DFT results

| crystal | functional | remark | result |
|---|---|---|---|
| Si₀.₈Tm₀.₂O₁.₉–4H-SiC interface | r2SCAN | a learned potential made the glass | insulator density 3.368 g/cc; relative permittivity of the insulating film at optical frequencies 2.357 |
| AlSb(110)/CuGaTe₂(110) heterointerface, lattice match 3 | r2SCAN+rVV10 | this method missed its lab check | barrier height for holes going from the film to the substrate -0.14 eV; barrier height for electrons going from the substrate to the film 0.51 eV |